Neutral V_S in TiPtSTe3 (P3m1) (24 atoms per supercell, pure elements as reference) was studied in rVV10, where its E_f equals 2.63 eV.

Within hybrid DFT (HSE06), a neutral Al-on-As antisite in Al3GaSb3As (R3m) (32-atom cell) is found to have a largest on-site spin moment of 0.112 μB.

Within DFT (r2SCAN), Cd2BiSbAs2O10 (P1) is found to have a hole effective mass (harmonic mean over directions) of 1.634 m0, a median of the energy distribution of optical transitions of 7.820 eV and a ΔE_mix vs. P-1 CdBiAsO5 and P-1 CdSbAsO5 of -2.356 meV/atom.

a (110)-oriented CaPtP surface (Pmc21) (t_film = 11.5 Å) was studied in TM, where its VBM depth below vacuum equals 3.53 eV.

Within DFT (r2SCAN), SrMgPt2Zn (I-4m2) is found to have a density of states within about 0.2 eV of the Fermi energy of 0.349 states/eV per atom.

Si substituting for C (site 2 of 2) in Zr5NbC6 (C2/m) (1 in 18) was studied in DFT (r2SCAN), where its substitutional energy equals 2.85 eV.

Within SG4, Ti6InGaO2 (Amm2) is found to have a density of states within about 0.4 eV of the Fermi energy of 0.688 states/eV per atom.

HfTi3O8 (Cm) was studied in GW (G0W0@r2SCAN), where its calculated widest gap in the density of states around EF equals 4.079 eV and its calculated energy separation between the highest filled and lowest empty states equals 4.079 eV.

Within DFT (r2SCAN), TaNbAsP (Cc) is found to have a unit-cell edge length a of 9.590 Å, a unit-cell edge length b of 9.590 Å and a lattice constant c of 6.267 Å.

Ir_Ga (site 1 of 2) in beta-gallium(III) selenide (1-in-12 replacement) was studied in DD-PBE0, where its calculated widest gap in the density of states around EF equals 0.950 eV and its calculated energy separation between the highest filled and lowest empty states equals 0.950 eV. In the lab, undoped Ga2Se3 (β, Cc) shows a band gap of 1.98 eV (300 K, electrical).

Within r2SCAN+rVV10, CrFeIr2 (Pmm2) (remark: doubtful: the cells may be in different spin or electronic states, so their differences needn't come from the stated change) is found to have a density of states within about 0.4 eV of the Fermi energy of 0.894 states/eV per atom.

MnO (R-3m) (under -3.6% of biaxial strain in the (0001) plane) was studied in DFT-PBEsol (remark: doubtful), where its calculated widest gap in the density of states around EF equals 0.854 eV and its calculated energy separation between the highest filled and lowest empty states equals 0.854 eV. In the lab, unstrained MnO (Fm-3m) shows a band gap of 3.7 eV.